First-principles data

cubic double perovskite ReMgBa2O6, species: CO2, start: crystal / GGA-PBE / exothermicity of the CO2 uptake reaction 1.52 eV per molecule / gravimetric CO2 uptake in the first step 11.9 %
cubic PaScBa2O6 (space group Fm-3m, No. 225) / r²SCAN / exothermicity of the CO2 uptake reaction 1.87 eV per molecule / gravimetric CO2 uptake in the first step 6.8 %
Ba2MgMoO6 (space group Fm-3m), species: CO2 H2O / r²SCAN / exothermicity of the CO2 uptake reaction 1.96 eV per molecule / gravimetric CO2 uptake in the first step 9.0 % / exothermicity of the H2O uptake reaction 0.85 eV per molecule / gravimetric H2O uptake in the first step 7.3 %
double perovskite RuHoBa2O6 / r²SCAN / exothermicity of the CO2 uptake reaction 1.51 eV per molecule / gravimetric CO2 uptake in the first step 11.5 %
double perovskite EuBa2SbO6 / r²SCAN / exothermicity of the CO2 uptake reaction 1.72 eV per molecule / gravimetric CO2 uptake in the first step 11.4 %
double perovskite WMgBa2O6 / r²SCAN / exothermicity of the CO2 uptake reaction 1.47 eV per molecule / gravimetric CO2 uptake in the first step 7.6 %
tetragonal Ag2SrO4 (space group I4_1/a, No. 88), species: CO2 / r²SCAN / exothermicity of the CO2 uptake reaction 1.28 eV per molecule / gravimetric CO2 uptake in the first step 12.0 %
rhombohedral IrSr3NaO6 (space group R-3c, No. 167) / r²SCAN / exothermicity of the CO2 uptake reaction 2.00 eV per molecule / gravimetric CO2 uptake in the first step 17.2 %
Na5IO6 (space group C2/m), species: CO2 / r²SCAN / exothermicity of the CO2 uptake reaction 0.98 eV per molecule / gravimetric CO2 uptake in the first step 26.1 %
rhombohedral Sr3LiSbO6 (space group R-3c, No. 167) / r²SCAN / exothermicity of the CO2 uptake reaction 2.07 eV per molecule / gravimetric CO2 uptake in the first step 21.1 %
cubic OsMgBa2O6 (space group Fm-3m, No. 225) / r²SCAN / exothermicity of the CO2 uptake reaction 1.25 eV per molecule / gravimetric CO2 uptake in the first step 15.0 %